{"compound": "reaction AlH(CH3)2* → Al(CH3)2* + H* on Al-terminated γ-TiAl(110) precovered with 7.3 Br per nm²", "system": "lateral cell area: 1.37 nm²", "method": "optB88-vdW//rev-vdW-DF2", "remark": "the same calculation in rev-vdW-DF2 missed its lab check on clean surfaces' barriers; the surface itself rearranges; the layer has a lower arrangement that the search missed; the barrier may be too high, as the path starts above the reactants' lowest state; the saddle has no imaginary mode on a rigid slab; may include a further rebuilding of the surface", "energy barrier for the surface reaction from the adsorbed initial state [eV]": 1.16}
{"compound": "the reaction SiHCl3* → SiCl3* + H* on Si-terminated TaSi2(10-12) precovered with 7.9 CH3 per nm²", "system": "1.53 nm² cell", "method": "RPBE//rev-vdW-DF2", "remark": "the surface itself rearranges; the layer has a lower arrangement that the search missed; the barrier may be too low, as DFT didn't follow the whole path; the reactant is unbound in this method, so this means little", "energy barrier for the surface reaction from the adsorbed initial state [eV]": 1.66}
{"compound": "reaction H2O2* → 2 OH* on Rh(111) precovered with 1.3 hfac per nm²", "system": "1.57 nm² cell, hfac: hexafluoroacetylacetonate", "method": "r2SCAN+rVV10//rev-vdW-DF2", "remark": "the same calculation in rev-vdW-DF2 missed its lab check on clean surfaces' barriers; an adsorbed state may be short-lived; the saddle is mainly another motion than the bond's breaking; the slab's lower magnetic state isn't used", "energy barrier for the surface reaction from the adsorbed initial state [eV]": 0.00}
{"compound": "Mo(CH₂CHCHCH₂)₂(ads) → Mo(CH₂CHCHCH₂)(CH₂CHCCH₂)(ads) + H(ads) on the Mo(110) surface", "method": "optB88-vdW//rev-vdW-DF2", "remark": "the same calculation in rev-vdW-DF2 missed its lab check", "energy barrier for the surface reaction from the adsorbed initial state [eV]": 0.63}
{"compound": "reaction TiCpCl3* → TiCpCl2* + Cl* on Al-terminated Al3Ti(110) precovered with 2.9 CH3CH(CH2)CH3 per nm²", "system": "lateral cell area: 1.4 nm²", "method": "r2SCAN+rVV10//rev-vdW-DF2", "remark": "the same calculation in rev-vdW-DF2 missed its lab check on clean surfaces' barriers; the program warned about an electronic state; the layer rearranges into a higher form than its reference, and a lower one may exist; the search may have missed a lower arrangement of the layer", "energy barrier for the surface reaction from the adsorbed initial state [eV]": 0.23}
{"compound": "the reaction dmap* → CH3N(CH3)CH2C(CH3)O* + H* on Ni/Si-terminated NiSi(111) precovered with 10.4 O per nm²", "system": "1.16 nm² cell, dmap: 1-dimethylamino-2-propoxide", "method": "r2SCAN+rVV10//rev-vdW-DF2", "remark": "the same calculation in rev-vdW-DF2 missed its lab check on clean surfaces' barriers; the surface itself rearranges; the layer rearranges into a lower form than its reference; the layer has a lower arrangement that the search missed; counts from the reactant's rearranged layer; the search may have missed a lower arrangement of the layer; may include a further rebuilding of the surface", "energy barrier for the surface reaction from the adsorbed initial state [eV]": 1.89}
{"compound": "the reaction SiH* → H* + Si* on Pt(111)", "method": "optB88-vdW//rev-vdW-DF2", "remark": "the same calculation in rev-vdW-DF2 missed its lab check", "energy barrier for the surface reaction from the adsorbed initial state [eV]": 0.80}
{"compound": "reaction Hf(CH3)Cp2* → Hf(CH3)(Cp)* + (Cp)* on Si-terminated HfSi(210) (axes b < c < a)", "method": "optB88-vdW//rev-vdW-DF2", "remark": "the same calculation in rev-vdW-DF2 missed its lab check", "energy barrier for the surface reaction from the adsorbed initial state [eV]": 0.26}
{"compound": "reaction chd* → cyclo[CH2CHCHCHCHCH]* + H* on Mo/Si-terminated tetragonal MoSi2(110)", "system": "chd: 1,3-cyclohexadiene", "method": "optB88-vdW//rev-vdW-DF2", "remark": "the same calculation in rev-vdW-DF2 missed its lab check; the barrier may be too low, as DFT didn't follow the whole path", "energy barrier for the surface reaction from the adsorbed initial state [eV]": 0.97, "apparent activation energy relative to the gas-phase reactant [eV]": -0.86}
{"compound": "the reaction RuCp(CO)2* → Ru(CO)2* + (Cp)* on Ru(10-11)", "method": "rev-vdW-DF2", "remark": "this method missed its lab check; a much lower path may exist; DFT didn't follow the whole path", "energy barrier for the surface reaction from the adsorbed initial state [eV]": 1.48}
{"compound": "surface step Rh(CH₂CHCH₂)(CO)₂(ads) → Rh(CH₂CHCH₂)(CO)(ads) + CO(ads) on Al/Rh-terminated RhAl(110) with a preadsorbed H coverage of 7.9 nm⁻²", "system": "lateral cell area: 1.01 nm²", "method": "rev-vdW-DF2", "remark": "this method missed its lab check on clean surfaces' barriers", "energy barrier for the surface reaction from the adsorbed initial state [eV]": 0.43, "apparent activation energy relative to the gas-phase reactant [eV]": -1.80, "ΔΔE_TS (covered − clean, each vs. gas phase) [eV]": 0.87}
{"compound": "the reaction Hf(NH)F3* → Hf(NH)F2* + F* on Hf/N-terminated HfN(100)", "method": "RPBE//rev-vdW-DF2", "energy barrier for the surface reaction from the adsorbed initial state [eV]": 1.11}
{"compound": "splitting of the adsorbed aluminum acetylacetonate complex Al(acac)I2 into surface-bound Al(acac)I and I species on IrAl(110) terminated by a mixed Al–Ir plane", "system": "acac: acetylacetonate", "method": "optB88-vdW//rev-vdW-DF2", "remark": "the same calculation in rev-vdW-DF2 missed its lab check", "energy barrier for the surface reaction from the adsorbed initial state [eV]": 0.12, "apparent activation energy relative to the gas-phase reactant [eV]": -2.19}
{"compound": "reaction Cu(cod)* → Cu(cyclo[CCH2CH2CHCHCH2CH2CH])* + H* on Al/Cu-terminated θ-CuAl2(101)", "system": "cod: 1,5-cyclooctadiene", "method": "optB88-vdW//rev-vdW-DF2", "remark": "the same calculation in rev-vdW-DF2 missed its lab check", "energy barrier for the surface reaction from the adsorbed initial state [eV]": 1.20}
{"compound": "the reaction CH2CCHCC* → CH2CCH* + C2* on Al/Cu-terminated η2-CuAl(001) (axes b < c < a)", "method": "RPBE//rev-vdW-DF2", "remark": "the surface itself rearranges", "energy barrier for the surface reaction from the adsorbed initial state [eV]": 1.94}
{"compound": "reaction Al(iPr-amd)(C2H5)2* → Al(iPr-amd)(C2H5)* + C2H5* on Al-terminated NiAl(100)", "system": "iPr-amd: N,N'-diisopropylacetamidinate", "method": "r2SCAN+rVV10//rev-vdW-DF2", "remark": "the same calculation in rev-vdW-DF2 missed its lab check; a bond is so stretched that an adsorbate may be little more than its pieces", "energy barrier for the surface reaction from the adsorbed initial state [eV]": 0.35}
{"compound": "decomposition of chemisorbed or physisorbed CH₃NHCH₂ to surface-bound CH₃NHCH and H on Co/Si-terminated CoSi₂(110)", "method": "optB88-vdW//rev-vdW-DF2", "remark": "the same calculation in rev-vdW-DF2 missed its lab check; the barrier may be too low, as DFT didn't follow the whole path", "energy barrier for the surface reaction from the adsorbed initial state [eV]": 1.27}
{"compound": "the reaction Ir(MeCp)(cod)* → Ir(cyclo[CCH2CH2CHCHCH2CH2CH])(MeCp)* + H* on Ir(211) precovered with 7.7 NH per nm²", "system": "1.82 nm² cell, cod: 1,5-cyclooctadiene", "method": "r2SCAN+rVV10//rev-vdW-DF2", "remark": "the same calculation in rev-vdW-DF2 missed its lab check on clean surfaces' barriers; DFT didn't follow the whole path", "energy barrier for the surface reaction from the adsorbed initial state [eV]": 0.37}
{"compound": "splitting of chemisorbed AlFI₂ into adsorbed AlI₂ and a fluorine adatom on Al-terminated Ni₂Al₃(101̄1)", "method": "r2SCAN+rVV10//rev-vdW-DF2", "remark": "the same calculation in rev-vdW-DF2 missed its lab check", "energy barrier for the surface reaction from the adsorbed initial state [eV]": 0.61, "apparent activation energy relative to the gas-phase reactant [eV]": -2.28}
{"compound": "reaction N₂* → 2 N* on Si-terminated Mo₅Si₃(110)", "method": "RPBE//rev-vdW-DF2", "energy barrier for the surface reaction from the adsorbed initial state [eV]": 1.66, "apparent activation energy relative to the gas-phase reactant [eV]": 1.62}
{"compound": "SiH₂I₂* dissociation to SiHI₂* and H* on the Co/Si-terminated CoSi(100) surface at a preadsorbed Co coverage of 20.5 nm⁻²", "system": "lateral cell area: 1.17 nm²", "method": "optB88-vdW//rev-vdW-DF2", "remark": "the same calculation in rev-vdW-DF2 missed its lab check on clean surfaces' barriers; an adsorbed state may be short-lived; it may split as it lands; the saddle is mainly another motion than the bond's breaking; further bonds break past the saddle", "energy barrier for the surface reaction from the adsorbed initial state [eV]": 0.10}
{"compound": "decomposition of chemisorbed or physisorbed CH₂C(C)O to surface-bound CHC(C)O and H on Al/Ru-terminated RuAl(110)", "method": "r2SCAN+rVV10//rev-vdW-DF2", "remark": "the same calculation in rev-vdW-DF2 missed its lab check; the slab's lower magnetic state isn't used", "energy barrier for the surface reaction from the adsorbed initial state [eV]": 1.14}
{"compound": "reaction CH3C* → CH3* + C* on Al-terminated D023-ZrAl3(110)", "method": "r2SCAN+rVV10//rev-vdW-DF2", "remark": "the same calculation in rev-vdW-DF2 missed its lab check", "energy barrier for the surface reaction from the adsorbed initial state [eV]": 1.42}
{"compound": "reaction SiHC(CH3)(NCH3)2* → Me-amd* + SiH* on Ni(111)", "system": "Me-amd: N,N'-dimethylacetamidinate", "method": "optB88-vdW//rev-vdW-DF2", "remark": "the same calculation in rev-vdW-DF2 missed its lab check", "energy barrier for the surface reaction from the adsorbed initial state [eV]": 0.02}